HSE06 on r2SCAN geometries gives an O atom (bonded to 2 In and 2 Ga; 2.79 Å from the defect) at an O vacancy (charge 0; the missing O was bonded to 2 In and 1 Ga; nearest metals In at 1.7 Å, In at 2.1 Å, Ga at 2.4 Å, Ga at 3.1 Å and Ga at 3.4 Å) in a-InGaZnO4 obtained at a quenching rate of 270 K ps⁻¹ (remark: such values missed their lab check; a learned potential made the glass; the structure isn't a minimum in HSE06) a quadrupole coupling C_Q of ¹⁷O of 2.18 MHz.
DFT-HSE06 gives H_i near the a-Al2O3/a-InGaZn4O7 interface (1.7 Å inside a-InGaZn4O7 from interface 2, coordinated by 1 O (q = +1) or 2 Zn (q = -1)) (remark: one site in one model; a metastable level; the glass itself may hold the carrier; this method missed its lab check; includes rebonding) a vertical level above valence band of amorphous InGaZn4O7 (charge 0 to -1) of 3.01 eV, a relaxation energy after the vertical transition (charge 0 to -1) of 1.52 eV, a vertical level above valence band of amorphous InGaZn4O7 (charge -1 to 0) of 0.35 eV, a relaxation energy after the vertical transition (charge -1 to 0) of 1.13 eV and a mass-weighted displacement ΔQ between the charge states (0/-1) of 6.9 amu^½ Å.
DFT-r2SCAN predicts that the (110) twin boundary in B20 CoSi (remark: not checked against measurements) has a work of cleaving the perfect crystal on the boundary's planes of 4.12 J/m².
r2SCAN + transition-state theory with r2SCAN vibrations gives the Si adatom on the Si/Zr-terminated (001) surface of CrB-type ZrSi (ideal bulk-truncated surface) (remark: this method missed its lab check on pure metals' adatoms; this ideal face wouldn't be stable in equilibrium) a log10 of the defect's own diffusion coefficient in cm²/s at 300 °C (across [100]) of -19.8.
transition-state theory on ωB97M-V//PBE0-D3(BJ) predicts that the gas-phase reaction W(OMe)6 + NH3 → W(NH2)(OMe)5 + MeOH (remark: not checked against measurements; the barrier from the reactants' complex may be much higher) has a log10 of the rate per molecule in s⁻¹ under 100 Pa of the co-reactant (200 °C) of -8.8, a log10 of the rate per molecule in s⁻¹ under 100 Pa of the co-reactant (300 °C) of -7.0 and a log10 of the rate per molecule in s⁻¹ under 100 Pa of the co-reactant (400 °C) of -5.7.
HSE06+rVV10 on r2SCAN+rVV10 geometries predicts that one Al adatom on unsupported graphene with a double vacancy whose 4 dangling bonds are each capped by one H (remark: the same calculation in r2SCAN+rVV10 missed its lab check) has a binding energy (at its deepest site, against the free atom, positive if bound) of 1.41 eV, an energy relative to the free atom (at the transition state for passing through) of 0.37 eV, an energy relative to an adatom on the pristine sheet (at its deepest site) of -0.27 eV and an energy relative to an adatom on the pristine sheet (at the transition state for passing through) of 1.50 eV.
ωB97M-V/SMD//B3LYP-D4 predicts that the aqueous cleavage of the Si-O bond of Si(OPO(OH)2)(OSiH3)2-OSiH3 (a cluster model of SiO2) by acid hydrolysis with H3O⁺ (with 3 extra explicit water molecules and 1 M etchant, via an associative route) (remark: this method missed its lab check; the change with temperature is unreliable; probably too high, as the hydronium must stay beside the bond) has a Gibbs energy barrier at 80 °C (largest rise from the reactants or any minimum reached first) of 81.0 kJ/mol, a log10 of the Eyring rate per bond in s⁻¹ (80 °C, 1 mol/L of etchant) of 0.9, a Gibbs energy barrier at 160 °C (largest rise from the reactants or any minimum reached first) of 100.4 kJ/mol and a log10 of the Eyring rate per bond in s⁻¹ (160 °C, 1 mol/L of etchant) of 0.9.
DFT-r2SCAN gives the antiphase boundary on (1 1 0) with displacement vector 1/2[1 -1 0] in L12 Al3Li (remark: not checked against measurements) an antiphase boundary energy of 0.140 J/m².
r2SCAN on HSE06 geometries predicts that a complex of a N-on-O substitution and a Cu-on-Zn substitution in zinc monoxide (ZnO) (charge 0, spin 1, about C1 symmetry, nucleus: O with 4 Zn at 1.98 to 1.99 Å, 3.75 Å from the atom with the most spin) (remark: in a test radical the isotropic part was over 25% off the all-electron value) has an isotropic ¹⁷O hyperfine coupling a of -3.13 MHz and an axial ¹⁷O hyperfine coupling b (A∥ = a + 2b) of -2.39 MHz.
r2SCAN + a Boltzmann size-effect model gives D022 vanadium trialuminide ((100)-oriented D0_22 single crystal, current direction [010], completely diffuse boundary scattering at the surfaces) (remark: not checked against measurements; its bulk resistivity comes from a calculation that missed its lab check) a square-wire resistivity at 295 K (5 nm wide) of 293 μΩ cm, a square-wire resistivity at 295 K (10 nm wide) of 173 μΩ cm and a square-wire resistivity at 295 K (20 nm wide) of 109 μΩ cm.
r2SCAN with semicore states predicts that an O atom (bonded to 2 Ga and 1 Zn at 1.79 to 1.95 Å) in amorphous In-Ga-Zn-O (In:Ga:Zn = 3:2:1) (sample 1, generated by quenching, no defect introduced) (remark: such values missed their lab check; a learned potential made the glass) has a quadrupole coupling C_Q of ¹⁷O of 4.03 MHz.
harmonic transition-state theory on optB88-vdW//rev-vdW-DF2 gives the reaction Al(C2H5)(acac)* → Al(C2H5)* + acac* on Al-terminated θ-CuAl2(001) (acac: acetylacetonate) (remark: the same calculation in rev-vdW-DF2 missed its lab check on barriers; DFT didn't follow the whole path) a log10 of the forward rate constant in s⁻¹ (200 °C) of 3.4, a log10 of the forward rate constant in s⁻¹ (300 °C) of 5.0 and a log10 of the forward rate constant in s⁻¹ (400 °C) of 6.1.